La2Rh5B4 (Fmmm), Au substituting for Rh (site 1 of 3), 1 in 15 | MS0 (remark: doubtful: it includes the strain energy of another functional's geometry) | substitution energy E_sub: 1.7 eV
CsCl-type PdAl, Ga incorporated on the Al sublattice (GaAl), 1 in 16 | mBEEF | substitution energy E_sub: 0.8 eV
DyPdBi (F-43m), Pb incorporated on the Bi sublattice (PbBi), 1 in 8 | MACE-MPA-0 (machine-learned potential) | substitution energy E_sub: 0.7 eV
Ti2TaSn (P42/mmc), Mn incorporated on the Ti sublattice (MnTi), 1 in 16 | HSE06 (remark: doubtful: it includes the strain energy of another functional's geometry) | substitution energy E_sub: -1.2 eV